Calculated properties

LAK on r2SCAN geometries run on a-In-Ga-O (cation ratio In:Ga = 1:5), Ga atom (bonded to 4 O; 3.26 Å from the defect) at an O vacancy (charge 0; the missing O was bonded to 3 Ga; nearest metals Ga at 1.4 Å, Ga at 1.7 Å, Ga at 2.8 Å, Ga at 3.1 Å and Ga at 3.3 Å) (remark: such values missed their lab check; a learned potential made the glass; includes a lasting rearrangement of the glass; the sign means little, as η is near 1) finished: ⁷¹Ga quadrupolar coupling constant C_Q = 18.9 MHz
HSE06 on r2SCAN geometries run on a-Ga-Zn-O (cation ratio Ga:Zn = 5:1), Ga atom (bonded to 4 O; 3.19 Å from the defect) at an O vacancy (charge +2; the missing O was bonded to 3 Ga; nearest metals Ga at 1.8 Å, Ga at 1.9 Å, Ga at 2.6 Å, Ga at 3.2 Å and Ga at 3.3 Å) (remark: such values missed their lab check; a learned potential made the glass; includes a lasting rearrangement of the glass) finished: ⁷¹Ga quadrupolar coupling constant C_Q = 15.1 MHz